Crystal & Method & Remark & E$_{ads}$ (negative if bound) [eV] & Formation energy referenced to gas-phase CH$_{4}$, SiH$_{4}$, HI and H$_{2}$ [eV] \\
\hline
SiI$_{3}$CH$_{2}$CHCH$_{2}$/CoSi$_{2}$(110) with mixed Co/Si termination & optB88-vdW//rev-vdW-DF2 & the same calculation in rev-vdW-DF2 missed its lab check & -1.83 & -1.12 \\